{"formula": "model of the nitrided Si(001)–SiO₂ interface", "case": "Si atom (bonded to 1 Cl at 2.06 Å and 3 Si at 2.34 to 2.39 Å; bonded to the added Cl; 1.4 Å into the Si from the interface) at a Si dangling bond (backed by three Si) with added Cl (charge 0; 0.4 Å into the Si from the interface) in a stack", "xc": "HSE06 ΔSCF", "remark": "atoms' shifts narrowly missed their lab check; one small model of the interface; the frozen core made Si's shifts 12% too large in test molecules", "defect-induced shift in the Si 2p binding energy of the same atom [eV]": 0.75}
{"formula": "SiO2 on the polar faces of 4H-SiC", "case": "Si atom (bonded to 3 O at 1.63 to 1.64 Å and 1 Si at 2.41 Å; 1.4 Å from the defect's centre; 2.6 Å into the amorphous SiO2 from the interface at the Si face (0001) of 4H-SiC) at an O vacancy (charge 0; 2.7 Å into the amorphous SiO2 from the interface at the Si face (0001) of 4H-SiC) in a stack", "xc": "r²SCAN ΔSCF on HSE06 geometries", "remark": "atoms' shifts narrowly missed their lab check; one small model of the interface; the frozen core made Si's shifts 12% too large in test molecules; includes this model's interface dipole", "Si 2p XPS chemical shift from the mean binding energy in the defect-free 4H-SiC interior [eV]": 1.69}
{"formula": "4H-silicon carbide", "case": "nearest-neighbor Cl_C–Oᵢ pair, 4H polytype, charge -1, on the C site with 4 Si at 1.89 Å, atom: Si with 3 C at 1.86 Å, 1 Cl at 2.31 Å and 2 Si at 2.45 to 2.46 Å, 2.3 Å from the defect", "xc": "HSE06 ΔSCF on r²SCAN geometries", "remark": "such values missed their lab check; the frozen core may make Si's shifts 10 to 20% too large", "Si 2p BE shift referenced to the same crystallographic site in the pristine host [eV]": -1.65, "Si 2p core-level binding energy shift relative to the average over Si sites in the perfect crystal [eV]": -1.63}